DFT results

| crystal | system | theory | remark | ionization energy shift with respect to the bare film (referenced to the bulk band edge, average of both faces) [eV] |
|---|---|---|---|---|
| free-standing (011) slab of monoclinic (P21/c) Hf0.5Zr0.5O2 with 8 cation layers | Hf planes alternating with Zr planes, H2O coverage: 3 per 38 Å² cell on each face | one-shot HSE06 on r²SCAN+rVV10 orbitals and geometries | not checked against measurements; sensitive to the arrangement of H | -0.37 |
| a free-standing (111) film of 5 cation layers cut from polar orthorhombic (Pca21) HfO2 | polar axis c, with 1 HF taken up on each face per 45 Å² cell | one-shot HSE06 on r²SCAN+rVV10 orbitals and geometries | not checked against measurements; sensitive to the arrangement of H | 0.35 |